- Ca3SnTe4 (R-3m): r²SCAN+rVV10 hole effective mass in the heaviest direction 0.88 m₀, energy separation to the next band at the valence band maximum 0.77 eV, minimum splitting between the top two valence bands near the VBM 0.69 eV, splitting between the spin-up and spin-down valence band maxima 0.00 eV
- GaGeO3 (P-31m): r²SCANh calculated direct gap E_g^dir 4.03 eV, ρ 5.13 g/cc, energy relative to the most stable decomposition products 46 meV atom⁻¹